First-principles data

| Crystal | Case | Functional | Remark | Result |
|---|---|---|---|---|
| MoCp2 adsorbed on Si-terminated tetragonal MoSi2(112) | - | rev-vdW-DF2 | - | nearest surface Si distance from adsorbate Mo 2.45 Å; shortest bond between an Mo atom of the adsorbate and an Mo atom of the surface 3.21 Å; nearest surface Si distance from adsorbate C 2.06 Å; maximum Mo-C bond length within the adsorbate 2.56 Å; longest carbon-carbon bond length in the adsorbate 1.48 Å |
| slab model of the orthorhombic Pca21 ZrO2 (100) surface (free-standing, 6 cation layers) | polar axis c, 1×2 cell, bare | HSE06 on r2SCAN+rVV10 geometries | not checked against measurements; the k-mesh can miss a band edge | mean IE of the two faces 8.30 eV; χ (mean of both faces) 3.20 eV; theoretical E_gap (counting any surface states) 5.10 eV |
| isolated Mo adatom on Cu(110) under 3% biaxial compressive strain | - | RPBE | not checked against measurements; the adatom is metastable, as it's lower once it enters or rearranges the surface; the adatom is partly embedded, or the surface buckles under it | lowest-barrier direction's hop activation energy 0.209 eV; activation energy for surface diffusion by hopping, second-lowest-barrier direction 1.352 eV; exchange-mechanism migration barrier of the adatom at the surface 0.056 eV |
| wurtzite GaN with 8.33% Zn and 8.33% Ti on the cation sublattice | (0001) film at -2% biaxial strain, one quasi-random Ga40Zn4Ti4N48 cell | LDA | not checked against measurements | ε11^S (static, ⊥ c) 10.24; static dielectric constant parallel to c at constant strain, ε∥^S 12.12 |
| Si(111), with one H on each top Si atom | etch step (*Si)2SiF2 + HF(g) + NH3(g) → (*Si)SiF3 + *SiH + NH3(g) (HF breaking the Si-Si back bond, with NH3 as the proton's relay; once the site has reacted with 1 HF), 1.15 nm² cell | ωB97M-V//r2SCAN+rVV10 | r2SCAN+rVV10 missed its lab check on barriers | activation energy barrier, intermediate as reference 0.76 eV; transition state energy with respect to the separated reactants -0.15 eV; energy barrier of the back reaction from the adsorbed products 1.40 eV; effective barrier including desorption, defined as the largest rise from any state to a later state 0.76 eV |
| AlH(CH3)Cl on the mixed aluminum/nickel-terminated NiAl (110) surface | - | r2SCAN+rVV10//rev-vdW-DF2 | the same calculation in rev-vdW-DF2 missed its lab check on binding energies | ΔG_ads (harmonic approximation, 200 °C, 10 Pa) -0.95 eV; ΔG_ads (harmonic approximation, 300 °C, 10 Pa) -0.68 eV; ΔG_ads (harmonic approximation, 400 °C, 10 Pa) -0.42 eV |
| Σ11 (7 7 10)/(1 1 14)[1-10] asymmetric tilt grain boundary in bcc Mo | - | PBEsol + Landauer transport | the same calculation in r2SCAN missed its lab check | specific resistance (resistance × area) 0.959 fΩ m²; 1 − T̄ for electrons incident from the (7 7 10) grain (T̄ = mean transmission probability) 54.2 %; 1 − T̄ for electrons incident from the (1 1 14) grain (T̄ = mean transmission probability) 55.2 %; Landauer–Büttiker conductance per unit area 0.5704 ×10¹⁵ S/m² |
| SiF* + * → F* + Si* on Rh(111), with * a surface site | - | harmonic transition-state theory on r2SCAN+rVV10//rev-vdW-DF2 | the same calculation in rev-vdW-DF2 missed its lab check on barriers; the slab's lower magnetic state isn't used | base-10 logarithm of the forward reaction rate constant in s⁻¹ at 200 °C -8.9; base-10 logarithm of the forward reaction rate constant in s⁻¹ at 300 °C -5.1; base-10 logarithm of the forward reaction rate constant in s⁻¹ at 400 °C -2.4; log10 of the reverse reaction rate per site in s⁻¹ at unit coverages and 300 °C 9.8 |